Computed values

LaYCu2O4 in P2/m by r2SCAN (remark: doubtful: the cell and its end members may not have kept one structure) → ΔE_mix vs. R-3m LaCuO2 and R-3m YCuO2 16.07 meV atom⁻¹